Computed values

Within PET-OMAD-S+D3(BJ) (machine-learned potential), Ba4SSe3 (space group Cmmm) (+2.4% biaxial strain in the (100) plane) is found to have a strain energy Es of 8.778 meV/atom and a direction-averaged in-plane stress σip (positive for tension) of 1.727 GPa. Within hybrid DFT (HSE06), CaSnS2 (space group P4/mmm) (ε_biax = +3% in the (001) plane, all other strains zero) is found to have a strain energy Es of 18.43 meV/atom and a direction-averaged in-plane stress σip (positive for tension) of 3.868 GPa. α-TeO2 (space group P41212) (uniaxial strain ∥ [100]: +2.4%) was studied in DFT (r2SCAN), where its strain energy Es equals 0.351 meV/atom and its σ_uniaxial (tensile > 0) equals 0.382 GPa. Within SevenNet-0 (machine-learned potential), IrO2 (space group P42/mnm) (uniaxial strain ∥ [110]: -2%) is found to have a strain energy Es of 3.794 meV/atom and a σ_uniaxial (tensile > 0) of -5.532 GPa. Within SOGGA11, ordered Cd0.75Hg0.25S0.25Te0.75 (space group P3m1) (uniaxial strain ∥ [11-20]: -0.5%) is found to have a strain energy Es of 0.166 meV/atom and a σ_uniaxial (tensile > 0) of -0.177 GPa. Within DFT-PBEsol, AgBi3S6 (space group P-1) ([010] axis strained by +1.6%, remaining dimensions unchanged) is found to have a strain energy Es of 2.161 meV/atom and a σ_uniaxial (tensile > 0) of 1.784 GPa. CsHO (space group Cmc21) ((001) in-plane biaxial strain of +1.5%) was studied in DFT (r2SCAN), where its strain energy Es equals 0.736 meV/atom and its direction-averaged in-plane stress σip (positive for tension) equals 0.433 GPa. Within DFT-PBEsol, Ru3As7P5 (space group P1) (+1% uniaxial strain along [010]) is found to have a strain energy Es of 0.976 meV/atom and a σ_uniaxial (tensile > 0) of 1.810 GPa. BaCu4As2 (space group Cmmm) (-1.2% biaxial strain in the (100) plane) was studied in hybrid DFT (HSE06) (remark: doubtful), where its strain energy Es equals 2.559 meV/atom. Within DFT-PBEsol, Mo3WO12 (space group P1) (-3% biaxial strain in the (001) plane) is found to have a strain energy Es of 4.094 meV/atom and a direction-averaged in-plane stress σip (positive for tension) of -2.135 GPa. KTlSeS (space group Ima2) (uniaxial strain ∥ [010]: +1.5%) was studied in DFT-PBEsol, where its strain energy Es equals 0.647 meV/atom and its σ_uniaxial (tensile > 0) equals 0.499 GPa. Within r2SCAN+D3(BJ)-ATM, InGa2AlO6 (space group R-3) (+1.5% biaxial strain in the (0001) plane, other dimensions held) is found to have a strain energy Es of 8.093 meV/atom and a direction-averaged in-plane stress σip (positive for tension) of 8.024 GPa. NbRu2Al (space group Fm-3m) (+0.5% biaxial strain in the (001) plane) was studied in hybrid DFT (HSE06), where its strain energy Es equals 1.172 meV/atom and its direction-averaged in-plane stress σip (positive for tension) equals 2.600 GPa. Within PET-MAD-S 1.6 (machine-learned potential), C54 RuAl2 (ε_biax = -3% in the (001) plane, all other strains zero) is found to have a strain energy Es of 31.62 meV/atom and a direction-averaged in-plane stress σip (positive for tension) of -13.30 GPa. Within DFT (r2SCAN), GeSi2 (space group I41/amd) (uniaxial strain ∥ [100]: -1%) is found to have a strain energy Es of 1.133 meV/atom and a σ_uniaxial (tensile > 0) of -1.676 GPa. Within DFT (r2SCAN), ordered ZnS0.5Se0.5 (space group P3m1) (uniaxial strain ∥ [0001]: +2.25%) is found to have a strain energy Es of 3.852 meV/atom and a σ_uniaxial (tensile > 0) of 2.657 GPa. Within DFT (r2SCAN), CuAu-ordered Ga0.5Al0.5N (strained +2.25% in shear between [100] and [001]) is found to have a strain energy Es of 3.030 meV/atom and a shear stress σs of 3.949 GPa. ordered Sn0.5Ge0.5S0.5Se0.5 (space group R3m) ((0001) in-plane biaxial strain of +3%) was studied in DFT-PBEsol, where its strain energy Es equals 10.96 meV/atom and its direction-averaged in-plane stress σip (positive for tension) equals 2.587 GPa. Within DFT-PBEsol, AlB2N2P (space group I-4m2) ([110] axis strained by +3%, remaining dimensions unchanged) is found to have a strain energy Es of 9.259 meV/atom and a σ_uniaxial (tensile > 0) of 10.75 GPa. Within DFT (r2SCAN), chalcopyrite ZnSiP2 (space group I-42d) (uniaxial strain ∥ [100]: -0.8%) is found to have a strain energy Es of 0.426 meV/atom and a σ_uniaxial (tensile > 0) of -0.869 GPa. BSe (space group R-3m) ((0001) in-plane biaxial strain of -2%) was studied in r2SCAN+rVV10, where its strain energy Es equals 12.40 meV/atom and its direction-averaged in-plane stress σip (positive for tension) equals -6.295 GPa. Within DFT (r2SCAN), ordered Cd0.5Zn0.5SiAs2 (space group I-4) ((100) in-plane biaxial strain of +2%) is found to have a strain energy Es of 6.144 meV/atom and a direction-averaged in-plane stress σip (positive for tension) of 2.119 GPa. Within PET-OMat-S (machine-learned potential), Ga2SSe2 (space group Imm2) ((001) in-plane biaxial strain of +2%) is found to have a strain energy Es of 4.235 meV/atom and a direction-averaged in-plane stress σip (positive for tension) of 1.255 GPa. BiSbGeO5 (space group Cm) (+1.6% uniaxial strain along [001]) was studied in r2SCAN+SOC, where its strain energy Es equals 1.326 meV/atom and its σ_uniaxial (tensile > 0) equals 1.781 GPa.